crystal, system, method, remark, transition level above valence band of monolayer WS2 (0/-1) [eV]
W_Hf near the a-HfO2/monolayer WS2 interface, "a-HfO2 side, 2.2 Å from interface 1, site with 7 O nearest neighbors", TASK, one site in one model; a metastable level in HSE06; the defect moves or rebonds away from this site; the same calculation in HSE06 missed its lab check, 1.77